Calculated properties

Compound	Space group	Case	Theory	Remark	Result	measured
Ba16Mn7VO32	#12	-	r2SCAN+U	-	bulk modulus 104 GPa	-
PrIr2Zn9	I41/amd	-	r²SCAN	-	density 9.77 g/cm³; energy above competing phases 7 meV/atom; states at Fermi level 0.40 per eV per atom	-
(100)-oriented Sc2GeS surface	#141	-	r²SCAN	-	surface energy 0.78 J/m²	-
PaTc2Ga	#225	-	r²SCAN	-	surface energy of the lowest termination of the easiest face 1.36 J/m²	-
Co3Ru4	#166	-	r²SCAN	-	bulk modulus 263 GPa	-
ruarsite (RuAsS)	-	(010) face	r²SCAN	-	surface energy 1.30 J/m²	-
Nb2Te2Se	#12	-	r2SCAN+rVV10	-	net moment 0.00 μB per atom	-
Zn2GaPN4	I-4	-	HSE	-	calculated least direct gap 4.41 eV; calculated band gap with spin-orbit coupling 3.88 eV	-
La2PdGa12	#125	-	r²SCAN	-	net moment 0.00 μB per atom	-
Ag2ZnSnTeS3	Cm	-	HSE	-	calculated band gap 0.91 eV	-
(311)-oriented GaMo4Se4S4 surface	#216	-	r²SCAN	-	surface energy 0.64 J/m²	-
Rb2VO3	#63	-	r2SCAN+U	the magnetic order is undecided	net moment 0.17 μB per atom	-
Cu8Ga7AlO16	#12	-	r2SCANh	-	density 6.21 g/cm³; energy above competing phases 3 meV/atom	-
SrPd4Si2	P42/mnm	-	r²SCAN	-	shear modulus 50 GPa; Young's modulus 132 GPa	-
Th2Zn17-type Th2Co17	-	-	r²SCAN	-	net moment 1.40 μB per atom	saturation moment per atom = 1.27 μB (Th2Zn17 type, 0 K)
HoNi5Zn7	#44	-	r²SCAN	-	density 8.76 g/cm³; energy above competing phases 16 meV/atom; states at Fermi level 0.44 per eV per atom	-
Ga2TiO5	Cmcm	-	r²SCAN	-	elongation of the equilibrium shape 1.17; flatness of the equilibrium shape 1.11; share of the equilibrium shape on its main form of face 56 %; mean surface energy of the equilibrium shape 0.96 J/m²; formation energy of a 5 nm particle -2.418 eV per atom; sphericity of the equilibrium shape 0.867	-
MnPt6Zn5	#65	-	r²SCAN	-	bulk modulus 193 GPa	-
SrV3O8	#12	-	r2SCAN+U	the magnetic order is undecided	largest atomic moment 0.77 μB; magnetisation 0.07 T; lead of parallel spins over the best other order 0.0 meV per magnetic atom	-
(101)-oriented CuPS3 surface	#136	-	the study of adsorption in HSE06 (starting from r2SCAN+rVV10's structures)	-	adsorption energy of H by HSE06 0.96 eV	-
YAl7N8	#8	Cr_Al	r2SCAN, against HSE06's band edges	-	defect's donor level, below the conduction-band bottom 2.16 eV; defect's acceptor level, above the valence-band top 3.30 eV; defect's deepest level, from the nearer band edge 2.16 eV; peak of the defect's emission 1.61 eV; defect's classical barrier to capture 0.86 eV	-
Sr4CoTaO8	#65	-	r2SCAN+U	-	bulk modulus 141 GPa	-
NaV3O7	#62	-	r2SCAN+U	-	shear modulus 27 GPa; Young's modulus 68 GPa	-
(20-25)-oriented Cr3N2 surface	#167	-	r²SCAN	-	surface energy 1.77 J/m²	-
C6O2F4	P21/c	-	DD-RSH-CAM	-	calculated band gap 4.57 eV	-
CaAl2Sb2O7	#155	-	r2SCAN+U, scaled to measurement	relaxed in a mixed state, so perhaps too high	energy of Mn²⁺'s emission from r2SCAN+U 2.25 eV	-
CeCuAsN	#129	-	r²SCAN	-	shear modulus 44 GPa; Young's modulus 113 GPa	-
Ta2MoIr	#225	-	r²SCAN	-	bulk modulus 271 GPa	-
Ag2ZnGeSeS3	#8	V_Zn^{0}, Zn-rich chemical potentials	r2SCAN+rVV10	-	defect formation energy 2.67 eV	-
V20BeSi4C7	#35	-	r²SCAN	-	energy of formation -0.59 eV per atom	-
NaScP2O7 (sodium scandium pyrophosphate)	#14	-	r2SCAN+rVV10	-	shear modulus 34 GPa; Young's modulus 87 GPa	-
TaRh6In5	#65	-	r²SCAN	-	spin polarisation of the current, negative for the minority spin 0.00 %; lowest plasma frequency of any direction 2.42 eV; highest plasma frequency of any direction 5.33 eV; resistivity times mean free path 18.2 10⁻¹⁶ Ω m²; resistivity times mean free path, along the best axis 9.9 10⁻¹⁶ Ω m²; resistivity times mean free path, along the worst axis 41.5 10⁻¹⁶ Ω m²	-